Computed values

- O$_6$Pb$_2$TiZr (R3m): mBJ hole effective mass m$_h$* harmonically averaged over directions 0.750 m_0
- GeLi$_8$O$_8$Si (Amm2): PBEsol+U hole effective mass m$_h$* harmonically averaged over directions 2.886 m_0
- InN$_4$ScY$_2$ (R3m), under biaxial strain of -2.4% in the (0001) plane: GGA-PBE hole effective mass m$_h$* harmonically averaged over directions 0.433 m_0, strain energy 19.50 meV per atom, mean in-plane normal stress in the tension-positive convention -9.915 GPa
- Li$_2$NbO$_6$Ta (R3), under biaxial strain of +2.25% in the (10-10) plane: RPBE (remark: doubtful) hole effective mass m$_h$* harmonically averaged over directions 2.034 m_0
- zinc-blende AlAs (F-43m), -1.2% uniaxial strain along [001]: PBE+D3(BJ) hole effective mass m$_h$* harmonically averaged over directions 0.283 m_0, strain energy 0.753 meV per atom, uniaxial stress (tension positive) -0.864 GPa
- InO$_6$Sc$_3$ (Pm), P = 8 GPa: r2SCAN meta-GGA (remark: doubtful) hole effective mass m$_h$* harmonically averaged over directions 1.430 m_0
- S$_5$TaV (P2$_1$/m): r2SCAN meta-GGA hole effective mass m$_h$* harmonically averaged over directions 1.499 m_0
- FH$_6$PSi, sheet: TPSS hole effective mass m$_h$* harmonically averaged over directions 3.465 m_0
- SrPbTi2O6 (Pmm2), +4.5% shear strain between [001] and [100]: GGA-PBEsol (remark: doubtful: two programs disagree under PBEsol) hole effective mass m$_h$* harmonically averaged over directions 0.961 m_0
- CSi3O8 (C2/m): DFT-LDA hole effective mass m$_h$* harmonically averaged over directions 1.438 m_0
- Ruddlesden–Popper K$_2$La$_2$O$_{10}$Ti$_3$, under biaxial strain of -0.8% in the (110) plane: GGA-PBE (remark: doubtful) hole effective mass m$_h$* harmonically averaged over directions 1.814 m_0
- zhangpeishanite (BaClF), +1% [110] uniaxial strain: AM05 hole effective mass m$_h$* harmonically averaged over directions 1.579 m_0, strain energy 0.299 meV per atom, uniaxial stress (tension positive) 0.460 GPa